{"formula": "Ni at the Σ7 (321)[-111] symmetric tilt grain boundary in fcc Cu", "case": "substituting for Cu 3.4 Å from the boundary plane, one solute atom per 0.96 nm²", "xc": "r2SCAN meta-GGA", "remark": "this method missed its lab check", "E_seg relative to a substitutional site in bulk Cu (negative if bound) [eV]": 0.02}